1. intermediate formed during F⁻-induced Ge–O scission of the SiGe model cluster GeH₂(SiH₃)-OH in water, 3 further explicit waters, etchant at 1 mol/L, associative path; at this point: adduct: B3LYP-D4/C-PCM Ge-O distance (bond to the leaving group) 1.947 Å, Ge-F distance (new bond) 2.206 Å, angle between the new bond and the bond to the leaving group 175 degrees